First-principles data

NbPt3S8 (P-3m1), on the lattice of NbSn3S8 | r²SCAN+rVV10 | density of states within about 0.4 eV of the Fermi energy: 0.305 states/eV per atom